Calculations on an O atom (neighbours Ga at 1.87 Å (which has 4 O), Zn at 1.94 Å (5 O), Zn at 2.07 Å (4 O)) in amorphous-phase InGaZnO$_4$ (quenched structure 5, no defects) with r2SCAN ΔSCF (remark: not checked against measurements; a learned potential made the glass) yield an O 1s XPS binding energy shift vs. the mean over O atoms in the defect-free film of -0.72 eV.